Calculated properties

| Formula | Symmetry | Theory | Result | observed |
|---|---|---|---|---|
| CdNiF5 | C2/c, #15 | r2SCAN+U shifted to the HSE06 gap | refractive index extrapolated to infinite wavelength 1.68; ε_inf 2.83; refractive index at a wavelength of 589 nm 1.73; birefringence Δn at long wavelengths 0.240; birefringence at a wavelength of 589 nm 0.290; ν_d 16 | - |
| mozartite CaMnSiO4(OH) | - | r2SCAN+U shifted to the HSE06 gap | refractive index extrapolated to infinite wavelength 1.84; ε_inf 3.37; refractive index at a wavelength of 589 nm 1.88; birefringence Δn at long wavelengths 0.071; birefringence at a wavelength of 589 nm 0.086; ν_d 25 | refractive index 1.855 (mozartite, at 589 nm, middle principal value) |
| PbHgBr2 | R-3m, #166 | r2SCAN+rVV10 shifted to the HSE06 gap | refractive index extrapolated to infinite wavelength 2.28; ε_inf 5.18; refractive index at a wavelength of 589 nm 2.45; birefringence Δn at long wavelengths 0.000; birefringence at a wavelength of 589 nm 0.009; absorption threshold for vertical transitions at α = 1 μm⁻¹ 2.70 eV | - |
| La5MgIr3O16 | P-1 | r2SCAN shifted to the HSE06 gap | refractive index extrapolated to infinite wavelength 2.77; ε_inf 7.68; refractive index at a wavelength of 589 nm 2.08; birefringence Δn at long wavelengths 0.539; birefringence at a wavelength of 589 nm 0.609; absorption threshold for vertical transitions at α = 1 μm⁻¹ 1.20 eV | - |
| C10H6Br2Cl4CuN2 | C2/c, #15 | r2SCAN+rVV10 shifted to the HSE06 gap | refractive index extrapolated to infinite wavelength 1.81; ε_inf 3.27; refractive index at a wavelength of 589 nm 1.86; birefringence Δn at long wavelengths 0.185; birefringence at a wavelength of 589 nm 0.188; ν_d 21 | - |
| CsAu2PS4 | I222 | r2SCAN+rVV10 shifted to the HSE06 gap | refractive index extrapolated to infinite wavelength 2.29; ε_inf 5.27; refractive index at a wavelength of 589 nm 2.42; birefringence Δn at long wavelengths 0.170; birefringence at a wavelength of 589 nm 0.182; ν_d 13 | - |
| InPO4·H2O | P-1, #2 | r2SCAN shifted to the HSE06 gap | refractive index extrapolated to infinite wavelength 1.65; ε_inf 2.73; refractive index at a wavelength of 589 nm 1.67; birefringence Δn at long wavelengths 0.025; birefringence at a wavelength of 589 nm 0.025; ν_d 68 | - |
| Lu3TaO7 | Cmcm, #63 | r2SCAN shifted to the HSE06 gap | refractive index extrapolated to infinite wavelength 2.05; ε_inf 4.19; refractive index at a wavelength of 589 nm 2.08; birefringence Δn at long wavelengths 0.034; birefringence at a wavelength of 589 nm 0.039; ν_d 40 | - |
| C12H14Cl2O4 | C2/c, #15 | r2SCAN+rVV10 shifted to the HSE06 gap | refractive index extrapolated to infinite wavelength 1.74; ε_inf 3.04; refractive index at a wavelength of 589 nm 1.83; birefringence Δn at long wavelengths 0.450; birefringence at a wavelength of 589 nm 0.604; absorption threshold for vertical transitions at α = 1 μm⁻¹ 2.96 eV | - |
| Ac2ScInO6 | P21/c | r2SCAN shifted to the HSE06 gap | refractive index extrapolated to infinite wavelength 2.03; ε_inf 4.13; refractive index at a wavelength of 589 nm 2.07; birefringence Δn at long wavelengths 0.018; birefringence at a wavelength of 589 nm 0.020; ν_d 42 | - |
| CaMn2(P2O7)2 | P1 | r2SCAN+U shifted to the HSE06 gap | refractive index extrapolated to infinite wavelength 1.70; ε_inf 2.89; refractive index at a wavelength of 589 nm 1.74; birefringence Δn at long wavelengths 0.154; birefringence at a wavelength of 589 nm 0.189; ν_d 19 | - |
| C6H16F6N2OTi | P-1, #2 | r2SCAN+rVV10 shifted to the HSE06 gap | refractive index extrapolated to infinite wavelength 1.56; ε_inf 2.43; refractive index at a wavelength of 589 nm 1.57; birefringence Δn at long wavelengths 0.007; birefringence at a wavelength of 589 nm 0.008; ν_d 67 | - |
| K2FeF5 | Pnma, #62 | r2SCAN+U shifted to the HSE06 gap | refractive index extrapolated to infinite wavelength 1.48; ε_inf 2.19; refractive index at a wavelength of 589 nm 1.49; birefringence Δn at long wavelengths 0.005; birefringence at a wavelength of 589 nm 0.005; ν_d 53 | - |
| C16H13NO5S2Se | P21, #4 | r2SCAN+rVV10 shifted to the HSE06 gap | refractive index extrapolated to infinite wavelength 1.88; ε_inf 3.52; refractive index at a wavelength of 589 nm 1.94; birefringence Δn at long wavelengths 0.178; birefringence at a wavelength of 589 nm 0.212; ν_d 17 | - |
| lithium hexafluorozirconate (Li2ZrF6) | C2/c, #15 | r2SCAN shifted to the HSE06 gap | refractive index extrapolated to infinite wavelength 1.54; ε_inf 2.36; refractive index at a wavelength of 589 nm 1.55; birefringence Δn at long wavelengths 0.044; birefringence at a wavelength of 589 nm 0.046; ν_d 82 | - |
| CuCd(AsO4)(OH) | Pnma, #62 | r2SCAN shifted to the HSE06 gap | refractive index extrapolated to infinite wavelength 1.87; ε_inf 3.48; refractive index at a wavelength of 589 nm 1.90; birefringence Δn at long wavelengths 0.025; birefringence at a wavelength of 589 nm 0.030; ν_d 28 | - |